First-principles data

HSE06 ΔSCF on r²SCAN+rVV10 geometries gives an O atom (bonded to C, and to Hf of the surface; accepting an H bond from O) of intact adsorbed hexafluoroacetylacetone (enol) on amorphous HfO2 with 6.7 F per nm² (coverage 0.84 per nm²) (remark: not checked against measurements; one small patch, and a learned potential made the glass; the surface is metastable, as it has a lower form; a bond of the surface opens) a ΔE_B(O 1s) vs. O bonded to C in gas-phase Hhfac of -1.70 eV.